Simulation summary

Crystal  System  Theory  Remark  Result
outward diffusion of N at the Al-terminated NiAl(100) surface  the most weakly bound atom of an adsorbed layer of 4.5 N atoms/nm² (3 per cell), with the others left on the surface, from its most stable site up to 2.15 Å deep to that on the surface  BEEF-vdW on rescaled rev-vdW-DF2 geometries  not checked against measurements  overall barrier (without zero-point energy) 0.01 eV
Re(0001) at a terrace loading of 3.8 O/nm²  etch step *ReO2 + *O → ReO3(g) (the Re is an adatom, and takes O from the terrace), 1.05 nm² cell  RPBE//r2SCAN+rVV10  not checked against measurements; a higher saddle may lie on the way; the open-shell product is less sure  overall barrier (largest rise from any state to a later one, desorption included) 3.52 eV
Pd(111) with 3.8 Br per nm² on its terrace  etch step *PdBr + *Br → PdBr2(g) (the Pd is an adatom, and takes Br from the terrace), 1.05 nm² cell  RPBE//r2SCAN+rVV10  not checked against measurements; its electronic state is in doubt; the open-shell product is less sure; the saddle may be that of another motion  overall barrier (largest rise from any state to a later one, desorption included) 1.98 eV
α-cristobalite SiO2(101) with 4.9 single silanols per nm²  etch step (*O)3SiF + HF(g) + H2O(g) → (*O)2SiF2 + *OH + H2O(g) (HF breaking the Si-O back bond, with H2O as the proton's relay; biaxially strained by -4%), 1.50 nm² cell  HSE06-D3(BJ)//r2SCAN+rVV10  r2SCAN+rVV10 missed its lab check on barriers; a better way to the gas may need less  overall barrier (largest rise from any state to a later one, desorption included) 1.53 eV
outward transport of nitrogen atoms at the Al₃Ti (110) facet terminated by aluminum  the most weakly bound atom of an adsorbed layer of 5.7 N atoms/nm² (4 per cell), with the others left on the surface, from its most stable site up to 2.15 Å deep to that on the surface  r2SCAN+rVV10 on rescaled rev-vdW-DF2 geometries  not checked against measurements  overall barrier (without zero-point energy) 0.36 eV
bare IrO₂(110) surface  etch step *OH + *OH → *O + H2O(g) (H2O forming from OH and a neighbouring OH; once the site has reacted with 2 HCl), 1.20 nm² cell  RPBE//r2SCAN+rVV10  not checked against measurements; a better way to the gas may need less; a structure isn't fully relaxed; its electronic state is in doubt; the initial surface may have a lower form  overall barrier (largest rise from any state to a later one, desorption included) 2.58 eV
fluorinated (10-10) facet of wurtzite-phase ZnO carrying 11.9 F per square nanometre  ligand transfer F* + BI3 → I* + BFI2, which hands I to a top Zn atom (originally bonded to 4 F and 1 O), 1.34 nm² cell  rev-vdW-DF2//r2SCAN+rVV10  r2SCAN+rVV10 missed its lab check on barriers; a higher saddle may lie on the way; the product has a lower form; the surface is metastable, as it has a lower form  overall barrier (largest rise from any state to a later one, desorption included) 0.59 eV
near-surface O diffusion into the Si-terminated ZrSi₂(021) slab  axes c < a < b, the most weakly bound atom of an adsorbed layer of 4.9 O atoms/nm² (3 per cell), with the others left on the surface, from its most stable site up to 2.58 Å deep to that 2.58 to 5.16 Å deep  BEEF-vdW on rescaled rev-vdW-DF2 geometries  not checked against measurements  overall barrier (without zero-point energy) 1.24 eV
hydroxylated monoclinic HfO2(-111), with 2.3 terminal OH and 2.3 bridging OH per nm²  reaction O-H* + Ta(NtBu)(NEt2)3 → O-Ta(NtBu)(NEt2)2* + HNEt2 (first ligand exchange), 1.31 nm² cell  ωB97M-V//r2SCAN+rVV10  r2SCAN+rVV10 missed its lab check on barriers; the path ends above the lowest product, and the step's own rise may be far lower  overall barrier (largest rise from any state to a later one, desorption included) 1.34 eV
H-terminated Si(100)-(2×1) with one H per dimer atom  reaction Si-H* + Cu(dmap)2 → Si-Cu(dmap)* + Hdmap (ligand exchange on a hydrogen-ended surface; dmap = 1-dimethylamino-2-propoxo), 1.18 nm² cell  RPBE//r2SCAN+rVV10  not checked against measurements; a lower path may exist; the saddle may be that of another motion  overall barrier (largest rise from any state to a later one, desorption included) 1.24 eV
LaCl₃ surface with (10-10) orientation  ligand transfer Cl* + Sn(acac)2 → acac* + SnCl(acac), which hands acac to a top La atom (originally bonded to 8 Cl), 1.96 nm² cell  rev-vdW-DF2//r2SCAN+rVV10  r2SCAN+rVV10 missed its lab check on barriers; a more strongly bound state lies off this path  overall barrier (largest rise from any state to a later one, desorption included) 0.80 eV
outward diffusion of N at the Mo/Si-terminated tetragonal MoSi2(110) surface  the most weakly bound atom of an adsorbed layer of 5.6 N atoms/nm² (3 per cell), with the others left on the surface, from its most stable site 2.15 to 4.3 Å deep to that up to 2.15 Å deep  BEEF-vdW on rescaled rev-vdW-DF2 geometries  not checked against measurements  overall barrier (without zero-point energy) 0.53 eV
(111)-oriented germanium in which every top surface atom carries one H atom  etch step (*Ge)3GeH + F(g) → (*Ge)3Ge• + HF(g) (F• taking H), 1.25 nm² cell  rev-vdW-DF2//r2SCAN+rVV10  r2SCAN+rVV10 missed its lab check on barriers; a lower path may exist; a state is metallic, and so sensitive to the k-mesh; no saddle was found; semilocal DFT tends to lower or remove radicals' barriers  overall barrier (largest rise from any state to a later one, desorption included) 0.32 eV
GaF3(01-12) at its fivefold site  ligand transfer F* + SiCl(CH3)3 → Cl* + SiF(CH3)3, which hands Cl to a top Ga atom (originally bonded to 5 F), 2.01 nm² cell  rev-vdW-DF2//r2SCAN+rVV10  r2SCAN+rVV10 missed its lab check on barriers; a lower path may exist; a more strongly bound state lies off this path; the ligand ends on another atom  overall barrier (largest rise from any state to a later one, desorption included) 0.65 eV
clean bixbyite-type Y₂O₃(111)  etch step *OH + *OH → *O + H2O(g) (H2O forming from OH and a neighbouring OH; once the site has reacted with 2 HCl), 1.94 nm² cell  HSE06-D3(BJ)//r2SCAN+rVV10  not checked against measurements; a better way to the gas may need less; the initial surface may have a lower form; the saddle may be that of another motion  overall barrier (largest rise from any state to a later one, desorption included) 3.43 eV
F migration at Rh(111) (toward the bulk)  the most weakly bound atom of an adsorbed layer of 5.3 F atoms/nm² (3 per cell), with the others left on the surface, from its most stable site on the surface to that 2.15 to 4.3 Å deep  RPBE on rescaled rev-vdW-DF2 geometries  not checked against measurements; a lower route may have been missed  overall barrier (without zero-point energy) 5.37 eV
sixfold-coordinated site on ScF₃(100)  ligand transfer F* + SiCl2(CH3)2 → Cl* + SiFCl(CH3)2, which hands Cl to a top Sc atom (originally bonded to 6 F), 1.62 nm² cell  ωB97M-V//r2SCAN+rVV10  r2SCAN+rVV10 missed its lab check on barriers; a lower path may exist; a more strongly bound state lies off this path; other bonds change too; the barrier may be largely the molecule's release from another site; the saddle covers only part of the step  overall barrier (largest rise from any state to a later one, desorption included) 1.03 eV
β-ZrF₄(100) with one ZrF₄ adunit  ligand transfer F* + AlCl(CH3)2 → CH3* + AlFCl(CH3), which hands CH3 to the added Zr atom (originally bonded to 6 F), 1.54 nm² cell  RPBE//r2SCAN+rVV10  r2SCAN+rVV10 missed its lab check on barriers; a higher saddle may lie on the way; a lower path may exist; a surface atom is also pulled from its site; the product has a lower form  overall barrier (largest rise from any state to a later one, desorption included) 1.10 eV
H migration at Mo(100) (toward the bulk)  the most weakly bound atom of an adsorbed layer of 10.1 H atoms/nm² (8 per cell), with the others left on the surface, from its most stable site up to 2.15 Å deep to that 2.15 to 4.3 Å deep  BEEF-vdW on rescaled rev-vdW-DF2 geometries  not checked against measurements  overall barrier (without zero-point energy) 0.37 eV
near-surface diffusion of O away from the bulk in Si/Ti-terminated Ti₅Si₃(0001)  2.1 O atoms/nm², from its most stable site up to 2.15 Å deep to that on the surface  r2SCAN+rVV10 on rescaled rev-vdW-DF2 geometries  not checked against measurements; the slab may have a lower magnetic state  overall barrier (without zero-point energy) 1.60 eV
hydroxylated monoclinic ZrO₂(001), with 7.5 bridging OH per nm²  reaction O-Zr(NMe2)3* + H2O → O-Zr(NMe2)2(OH)* + HNMe2 (co-reactant's ligand exchange; following O-H* + Zr(NMe2)4 → O-Zr(NMe2)3* + HNMe2; the grafted Zr is bonded to two O and one OH of the surface), 1.07 nm² cell  HSE06-D3(BJ)//r2SCAN+rVV10  r2SCAN+rVV10 missed its lab check on barriers; a higher saddle may lie on the way; a lower path may exist; the barrier may be largely the molecule's release from another site; the path ends above the lowest product, and the step's own rise may be far lower  overall barrier (largest rise from any state to a later one, desorption included) 0.96 eV
unmodified (001) face of monoclinic-phase WO₃  etch step *OH + *OH → *O + H2O(g) (H2O forming from OH and a neighbouring OH; once the site has reacted with 2 HF), 1.08 nm² cell  ωB97M-V//r2SCAN+rVV10  not checked against measurements; a better way to the gas may need less; the initial surface may have a lower form  overall barrier (largest rise from any state to a later one, desorption included) 2.25 eV
inward diffusion of H at the Si-terminated MnP-type RhSi(011) surface  axes b < a < c, the most weakly bound atom of an adsorbed layer of 10.1 H atoms/nm² (8 per cell), with the others left on the surface, from its most stable site on the surface to that up to 2.15 Å deep  rev-vdW-DF2  not checked against measurements  overall barrier (without zero-point energy) 1.04 eV; zero-point correction to the barrier 0.02 eV; rate prefactor (300 °C) 5.7e+12 s⁻¹
Ta(110) at a terrace loading of 3.3 Br/nm²  etch step *TaBr2 + *Br → TaBr3(g) (the Ta is an adatom, and takes Br from the terrace), 1.23 nm² cell  r2SCAN+rVV10  not checked against measurements; other bonds change too; the open-shell product is less sure  overall barrier (largest rise from any state to a later one, desorption included) 5.81 eV
inward Cl transport at the C54-TiSi₂(131) surface terminated by both Si and Ti  axes a < b < c, 1.4 Cl atoms/nm², from its most stable site on the surface to that 2.15 to 4.3 Å deep  rev-vdW-DF2  not checked against measurements; the saddle leads to a state with a displaced host atom  overall barrier (without zero-point energy) 6.42 eV
hydroxylated α-Al2O3(0001), with 15.3 bridging OH per nm²  reaction O-H* + In(acac)3 → O-In(acac)2* + Hacac (first ligand exchange), 1.37 nm² cell  rev-vdW-DF2//r2SCAN+rVV10  r2SCAN+rVV10 missed its lab check on barriers; a higher saddle may lie on the way  overall barrier (largest rise from any state to a later one, desorption included) 1.31 eV
inward diffusion of Cl at the Ni-terminated δ-Ni2Si(100) surface  axes b < a < c, 1.9 Cl atoms/nm², from its most stable site on the surface to that 2.15 to 4.3 Å deep  RPBE on rescaled rev-vdW-DF2 geometries  not checked against measurements; a whole plane shifted sideways, so it may depend on the slab's size; the saddle leads to a state with a displaced host atom  overall barrier (without zero-point energy) 7.37 eV
hydroxylated β-Ga2O3(010), with 5.8 terminal OH and 5.8 bridging OH per nm²  reaction O-H* + Ga(NEt2)3 → O-Ga(NEt2)2* + HNEt2 (first ligand exchange), 1.37 nm² cell  r2SCAN+rVV10  this method missed its lab check on barriers; other bonds change too; the path ends above the lowest product, and the step's own rise may be far lower  overall barrier (largest rise from any state to a later one, desorption included) 1.82 eV
ZnF₂ surface with (110) orientation  ligand transfer F* + Hacac → acac* + HF, which hands acac to a top Zn atom (originally bonded to 5 F), 1.65 nm² cell  rev-vdW-DF2//r2SCAN+rVV10  r2SCAN+rVV10 missed its lab check on barriers; a lower path may exist; the product has a lower form  overall barrier (largest rise from any state to a later one, desorption included) 1.64 eV
zinc-blende ZnS(110), with one H2S for each top Zn, a third of them split into SH and H  reaction S-H* + Ti(NMe2)4 → S-Ti(NMe2)3* + HNMe2 (first ligand exchange), 1.22 nm² cell  ωB97M-V//r2SCAN+rVV10  r2SCAN+rVV10 missed its lab check on barriers; no saddle was found; the barrier from the intact adsorbed state is unknown; the reference surface relaxed to a lower form  overall barrier (largest rise from any state to a later one, desorption included) 0.82 eV
outward diffusion of N at the Al-terminated γ-TiAl(110) surface  indices of the four-atom cell, 1.5 N atoms/nm², from its most stable site up to 2.15 Å deep to that on the surface  r2SCAN+rVV10 on rescaled rev-vdW-DF2 geometries  not checked against measurements; the slab may have a lower magnetic state  overall barrier (without zero-point energy) 2.04 eV
H-passivated Ge(001)-(2×1)  reaction Cl(g) + H* → HCl(g) (abstraction by a radical) at a surface Sn atom next to Ge, 2.56 nm² cell  HSE06-D3(BJ)//r2SCAN+rVV10  r2SCAN+rVV10 missed its lab check on barriers; no saddle was found  overall barrier (largest rise from any state to a later one, desorption included) 0.24 eV